DFT results

LAK on r2SCAN geometries predicts that the 24 Ga atoms in low-density amorphous InGaZnO₄ (4.75 g/cm³) (melt-quench model no. 7, without defects) (remark: such values missed their lab check; a learned potential made the glass) has an avg. ⁷¹Ga QCC magnitude (C_Q, all sites) of 17.1 MHz, a magnitude of the ⁷¹Ga quadrupole coupling constant C_Q averaged over the 18 atoms with 4 O nearest neighbors of 17.5 MHz and a magnitude of the ⁷¹Ga quadrupole coupling constant C_Q averaged over the 6 atoms with 5 O nearest neighbors of 15.7 MHz.

RPBE gives Ta solute at the Σ13 (314̄0)/[0001] symmetrical tilt grain boundary of hcp Ru (areal solute density 1/0.83 nm⁻²) (remark: only its sign in r2SCAN was checked against measurements; the host has moments that may be an artifact) a Rice-Wang ΔW_sep per solute, most favorable free-surface site on either side of the fracture (< 0 embrittling) of 0.39 eV.

PBE0-D3(BJ)/SMD//B3LYP-D4 with no outer waters gives the conversion of singlet octahedral [Mg(NH₃)(OH)(H₂O)₄]⁺ to singlet trigonal bipyramidal [Mg(NH₃)(OH)(H₂O)₃]⁺ in aqueous solution (liquid water as the balancing species) (remark: not checked against measurements) a ΔG°(25 °C) of 6.1 kJ/mol.

HSE06 on r2SCAN+rVV10 geometries gives P42/nmc-phase HfO₂ with 3.12% Si cation substitution and uncompensated vacancies on 3.12% of the O sites (0 GPa, Hf₃₁SiO₆₂ quasirandom supercell, single configuration) (remark: not checked against measurements) a theoretical E_gap (counting any defect levels) of 2.45 eV.

r2SCAN+rVV10//rev-vdW-DF2 predicts that the reaction C2* → 2 C* on Al/Rh-terminated RhAl(110) (remark: not checked against measurements) has a reaction energy with each species adsorbed separately of 2.07 eV.

r2SCAN+rVV10 gives one Xe atom in organosilicate glass (SiCOH) with one methyl group to each Si (modelled as Si22C22O33H66) (at one cell's bottleneck, centred 0.87 Å from the nearest atom of the undisturbed glass, closest contact Xe to H 2.90 Å, at the transition state) (remark: the glass is a bond-switching model; a lower path may be missing) a net atomic charge on Xe (Bader) of 0.04 e, a largest atomic displacement u_max (glass atoms only) of 3.06 Å and a distortion energy of the glass matrix of 0.57 eV.

B2GP-PLYP-D3(BJ)//ωB97X-D3(BJ) gives Pt–OAc bond cleavage in gas-phase Pt(OAc) (remark: not checked against measurements; a ground state's spin is unsure) a dissociation energy at 0 K of 2.92 eV.

scalar-relativistic ωB97M-V predicts that a pair of neutral As and Ru atoms in vacuum (lowest state found, head-on (180° c.m. scattering), c.m. energies) (remark: not checked against measurements) has a distance of closest approach r0 at E = 1 eV of 1.748 Å, a distance of closest approach r0 at E = 3 eV of 1.676 Å, a distance of closest approach r0 at E = 10 eV of 1.533 Å, a distance of closest approach r0 at E = 30 eV of 1.346 Å, a distance of closest approach r0 at E = 100 eV of 1.105 Å and a distance of closest approach r0 at E = 300 eV of 0.866 Å.

r2SCAN+rVV10 predicts that a free-standing (100) slab of polar orthorhombic (Pca21) HfO₂ with 6 cation layers (polar c axis, 1 O replaced with F (2 F per O) on each face of a 25 Å² surface cell) (remark: not checked against measurements) has a mean surface M–(μ_2-F) bond distance of 2.11 Å, a mean QTAIM charge of surface F with 2 nearest-neighbour cations of -0.75 e, a mean surface M–(μ_2-O) bond distance of 1.95 Å, a mean QTAIM charge of surface O with 2 nearest-neighbour cations of -1.17 e, a mean surface M–(μ_3-O) bond distance of 2.12 Å and a mean QTAIM charge of surface O with 3 nearest-neighbour cations of -1.34 e.

r2SCAN gives an O atom (bonded to 3 Zn; 2.73 Å from the defect) at an O vacancy holding two H (charge +2; as one H on metal and a hydroxyl; the missing O was bonded to 1 Ga and 3 Zn; nearest metals Ga at 1.9 Å, Zn at 1.9 Å, Zn at 2.1 Å, Zn at 2.8 Å and Zn at 3.3 Å) in amorphous gallium-zinc oxide (1:2 Ga:Zn) (remark: such values missed their lab check; a learned potential made the glass) a ¹⁷O quadrupole coupling C_Q (eQV_zz/h) of 4.83 MHz and a ηQ of 0.55.

PBE0-D3(BJ)//ωB97X-D3(BJ) gives gaseous Sn(CH2tBu)Cl3 (name: trichloro(neopentyl)tin) (remark: not checked against measurements; the ion is at best metastable) an adiabatic ionization potential of 9.47 eV.

r2SCAN+rVV10 gives a slab model of the monoclinic Hf₀.₅Zr₀.₅O₂ (011) surface (P21/c, free-standing, 8 cation layers) (ordering: alternating Hf/Zr planes, biaxial strain: -3%, adsorbates: none) (remark: not checked against measurements) a surface energy γ (mean of both faces, relative to the equally strained crystal) of 1.87 J/m2, an energy with respect to strain-free monoclinic bulk (P21/c) of 583.4 meV per cation, an energy of the equally strained parent crystal relative to the unstrained bulk monoclinic (P21/c) phase of 66.3 meV per cation and a magnitude of the vacuum-level offset between the two faces of 0.09 eV.

HSE06 (relaxed in HSE06) predicts that O vacancy in amorphous In–Zn–O with a cation ratio In:Zn of 1:2 (structure 6, 156 atoms per cell, EF = EC, μ = ½E(O₂)) (remark: a learned potential made the glass; not checked against measurements) has a lowest defect formation energy over all sites, charge state +2 of 2.08 eV and a lowest defect formation energy over all sites, charge state 0 of 2.82 eV.

harmonic transition-state theory on optB88-vdW//rev-vdW-DF2 gives the reaction Si3H8* + I* → SiH3SiH2SiH2* + HI* on Si-terminated ZrSi2(021) (axes c < a < b) (remark: the same calculation in rev-vdW-DF2 missed its lab check on barriers; the barrier may be too low, as DFT didn't follow the whole path) a log10(k_rev/s⁻¹) at 300 °C, per site at unit coverages of 5.0.

rev-vdW-DF2 with HSE06 band edges gives a substitutional Mo impurity at the Si site (Mo_Si) in hafnium silicate (HfSiO₄) in I4₁/amd (Δμi = 0 for all elements, relative to the elemental phases) (remark: not checked against measurements) a defect formation energy at mid-gap of 5.65 eV and a most stable charge state with the Fermi level at midgap of 1 e.

PBE0-D3(BJ) on r2SCAN+rVV10 geometries predicts that one N2 molecule in amorphous organosilicate dielectric (SiCOH) with a CH₂ bridge fraction of 0.25 (model composition Si₃₂C₁₆O₄₈H₃₂) (remark: not checked against measurements; the glass is a bond-switching model; in some cells the top is approximate, as no saddle converged) has an energy barrier for permeation from the gas phase to the highest saddle point on the most favourable path through the glass, median across 5 simulation cells of 0.57 eV and an activation energy for diffusion, from the most stable site to the top of the easiest path through the glass (median of 5 cells) of 0.85 eV.

HSE06 ΔSCF on r2SCAN geometries gives the F–F complex (F_N–F_N) in gallium nitride (GaN) (charge +2, atom: Ga with 2 N at 1.92 to 1.93 Å, 1 F at 2.03 Å and 1 Ga at 2.45 Å, 1.6 Å from the defect) (remark: such values missed their lab check, which had only other elements) a Ga 2p XPS chemical shift relative to the defect-free host of 1.04 eV.

RPBE predicts that magnesium oxide (MgO) in Fm3̄m (fully relaxed (111)[1̄1̄2] shear deformation) (remark: not checked against measurements; in r2SCAN an instability sets in before the peak) has an engineering shear strain γ at the ideal shear strength of 24.5 %.

binary-encounter-Bethe (BEB) theory on Hartree-Fock orbitals with an ωB97M-V threshold gives gaseous B(AsH3) (name: (arsine)boron) (remark: not checked against measurements) a rate coefficient for ionization by electron impact (Maxwell–Boltzmann distribution, k_BT_e = 2 eV) of 1e-15 m³/s, a rate coefficient for ionization by electron impact (Maxwell–Boltzmann distribution, k_BT_e = 3 eV) of 4.9e-15 m³/s, a rate coefficient for ionization by electron impact (Maxwell–Boltzmann distribution, k_BT_e = 5 eV) of 2.1e-14 m³/s and a rate coefficient for ionization by electron impact (Maxwell–Boltzmann distribution, k_BT_e = 10 eV) of 7.7e-14 m³/s.

scalar-relativistic CCSD(T) predicts that an isolated pair of neutral S and Hg atoms (lowest electronic state found, relative to the separate atoms) (remark: not checked against measurements) has a pair interaction energy at an interatomic distance of 0.45 Å of 2507.8 eV, a pair interaction energy at an interatomic distance of 0.5 Å of 1821.2 eV, a pair interaction energy at an interatomic distance of 0.7 Å of 615.9 eV, a pair interaction energy at an interatomic distance of 0.8 Å of 372.3 eV, a pair interaction energy at an interatomic distance of 0.9 Å of 226.9 eV and a pair interaction energy at an interatomic distance of 1 Å of 141.0 eV.

harmonic transition-state theory on optB88-vdW//rev-vdW-DF2 gives splitting of Al(CH₂CHCH₂)(N(CH₃)₂)* into Al(CH₂CHCH₂)* and N(CH₃)₂* on the Al/Ir termination of IrAl(110) (remark: the same calculation in rev-vdW-DF2 missed its lab check on barriers) a log10 k_fwd (s⁻¹) at 200 °C of 3.1, a log10 k_fwd (s⁻¹) at 300 °C of 5.1, a log10 k_fwd (s⁻¹) at 400 °C of 6.4 and a log10(k_rev/s⁻¹) at 300 °C, per site at unit coverages of 12.0.

r2SCAN+rVV10 gives a free-standing (10-10) film of 12 cation layers cut from α (corundum, R-3c) Al2O3 (indexed on a 4.8 × 4.8 × 13.0 Å cell, with 3 HCl taken up on each face per 62 Å² cell) (remark: not checked against measurements) a σ_surf along the 4.75 Å cell vector (tension-positive convention) of -1.25 N/m, an in-plane surface stress normal to the 4.75 Å lattice vector (positive = tensile) of -2.41 N/m and an absolute shear surface stress along the 4.75 Å lattice vector of 0.32 N/m.

transition-state theory on r2SCAN+rVV10 predicts that the reaction [C4H9S]* + Ru(EtCp)2 → EtCp* + [C4H9S]Ru(EtCp) (Ru(EtCp)2 = bis(ethylcyclopentadienyl)ruthenium) at a full inhibitor layer of butanethiol (bound by BuSH + OH* → C4H9S* + H2O; 2.7 per nm²), less one molecule per cell, on amorphous TiO₂ with 4.1×10¹⁴ OH/cm² (supercell area 1.46 nm², p_gas = 10 Pa) (remark: not checked against measurements; a higher saddle may lie on the way; from a constrained structure, not a true saddle; one patch of a glass that a learned potential made; the constraint may raise the top; the products lie above the transition state; with estimated vibrations) has an Arrhenius activation energy Ea with the adsorbed state as initial state, T = 250 °C of 2.05 eV, a lg(A/s⁻¹) for the forward reaction of the adsorbed reactant, T = 250 °C of 12.7, a decadic logarithm of the rate coefficient in s⁻¹ for reaction out of the adsorbed state at 250 °C of -7.0 and a log10 of the reactive sticking coefficient at 250 °C of -18.3.

optB88-vdW//rev-vdW-DF2 predicts that the reaction CuI* → Cu* + I* on Al-terminated θ-CuAl2(001) precovered with 10.9 Al per nm² (1.46 nm² of surface per periodic cell) (remark: the same calculation in rev-vdW-DF2 missed its lab check on clean surfaces' barriers; the saddle has no imaginary mode on a rigid slab) has an Ea,rev (from separately adsorbed products) of 0.47 eV, a saddle-point energy with respect to the gaseous reactant of -3.37 eV and a transition-state destabilisation relative to the clean surface, both energies referenced to the gas (positive = less stable) of -0.47 eV.